When Cr1 Ge1 O4 (I4₁md) (temperature: 900) is calculated with Boltzmann equation in r²SCAN, the r2SCAN BTE mode-averaged phonon linewidth normalized by frequency at 900 K is 3.71 % and the coherence fraction κC/(κP + κC) at 900 K from r2SCAN BTE calculations is 11.49 %.